formula & space group & system & theory & remark & density of states within about 0.4 eV of the Fermi level [states/eV per atom] \\
\hline
Ba3RhNbO7 & I4mm & +2.4% biaxial strain in the (100) plane & WC & doubtful & 0.230 \\